Within r²SCAN, K₄Mg₃AlTe₄SCl₃ (space group P1) is found to have a net magnetization of 0.0 μB/atom.

Within r²SCAN, ScPd₇ (space group Fm-3m) is found to have a shear modulus μ of 55 GPa and a Young's modulus of elasticity of 148 GPa.

Y₆In₂HfN₉ (space group P-31m) was studied in r²SCAN, where its shear modulus μ equals 111 GPa and its Young's modulus of elasticity equals 278 GPa.

Li₁₁Zr₂₄N₃₆H (space group Pmm2) (NM calculation) was studied in r²SCAN, where its enthalpy of formation equals -1.7 eV atom⁻¹.

Within r2SCAN+rVV10, PrClF₂ (space group P2₁/m) (remark: 4f levels left out) is found to have a theoretical band-gap energy of 5.9 eV.

GeNb2MoS6 (space group P63/mcm) was studied in r2SCAN+rVV10, where its net magnetization equals 0.0 μB/atom.

NaCrF₆ (space group P4₂/mcm) was studied in r2SCAN+U+rVV10, where its theoretical minimum vertical gap between the valence and conduction bands equals 0.94 eV.

Within r²SCAN, the (011) facet of Sr₃O₂Te (space group Immm) (remark: on (011), next to O and Sr) is found to have a r2SCAN H₂(g) dissociative chemisorption barrier of 0.04 eV, a r2SCAN H₂* dissociation barrier of 0.14 eV, a transition-state (TS) energy for H₂ splitting at the r2SCAN level of 0.04 eV and a dissociative chemisorption energy of H₂ with fragments on neighbouring sites at the r²SCAN level of -0.57 eV.

The (01-12) surface of CsScSe2 (space group R3m) was studied in r²SCAN, where its surface energy σ equals 0.3 J m-2.

The (101) facet of Cu₂RhSiSe₄ (space group I-42m) was studied in RPBE, where its Ead of H using RPBE equals -0.22 eV.

Ga2Al2GeSb2Te (space group P222) was studied in r²SCAN, where its total (electronic + ionic) dielectric constant ε0 for screening of a point charge equals 14.1.

Within r²SCAN, Ta₄Nb₂Al₇ (space group R-3m) is found to have an enthalpy of formation of -0.3 eV atom⁻¹.